amorphous HfO2 on amorphous Al2O3, O vacancy (charge +2; 4.2 Å into the amorphous Al2O3 from the interface; nearest its centre are Al at 1.9 Å, O at 2.0 Å and O at 2.1 Å) in a stack | PBEsol on HSE06 geometries (remark: atoms' shifts narrowly missed their lab check; one small model of the interface; includes a wider rearrangement of the stack) | defect-induced Al 2p core-level binding-energy shift without final-state effects, for an individual atom 2.7 Å from the defect centre 0.98 eV | defect-induced O 1s XPS binding energy shift in the initial-state approximation for the one atom of the lower-valued of 2 types located 2.8 Å from the center of the defect 0.22 eV | change in O 1s binding energy on introducing the defect (initial-state model, single atom, higher in value of 2 kinds of site 2.8 Å from the defect centre) 0.69 eV | defect-induced O 1s core-level binding-energy shift without final-state effects, for an individual atom 2.9 Å from the defect centre 0.31 eV | defect-induced Al 2p core-level binding-energy shift without final-state effects, for an individual atom 3.1 Å from the defect centre 0.53 eV | defect-induced O 1s core-level binding-energy shift without final-state effects, for an individual atom 3.1 Å from the defect centre 0.47 eV